Computed values

formula; space group; system; functional; strain energy [meV/atom]; average in-plane normal stress (+ tensile, − compressive) [GPa]
orthorhombic FeLi2O3; Cmc2_1; biaxial ε∥ = +1%, (100) plane; PET-OMat-S (machine-learned potential); 1.007; 1.403